Computed values

molybdenum carbide (MoC) (space group No. 109) (temperature: 300) was studied in Boltzmann equation in r2SCAN, where its ⟨Γ/ω⟩ (phonon BTE, r2SCAN, 300 K) equals 0.10 % and its fractional contribution of intermode tunnelling to κph at T = 300 K from the phonon Boltzmann equation in r2SCAN equals 0.00 %.
Within Boltzmann equation in r2SCAN, zinc cobalt sulfide (ZnCoS2) (space group No. 122) (temperature: 300) is found to have a ⟨Γ/ω⟩ (phonon BTE, r2SCAN, 300 K) of 1.38 % and a fractional contribution of intermode tunnelling to κph at T = 300 K from the phonon Boltzmann equation in r2SCAN of 0.77 %.
Within Boltzmann equation in r2SCAN+rVV10, Sn4Ag3KGe3Si3As12 (space group No. 146) (temperature: 300) is found to have a ⟨Γ/ω⟩ (phonon BTE, r2SCAN, 300 K) of 1.78 % and a fractional contribution of intermode tunnelling to κph at T = 300 K from the phonon Boltzmann equation in r2SCAN of 21.69 %.
intermetallic Cs2ZnPb (space group No. 84) was studied in Boltzmann equation in r2SCAN, where its ⟨Γ/ω⟩ (phonon BTE, r2SCAN, 300 K) equals 12.90 %.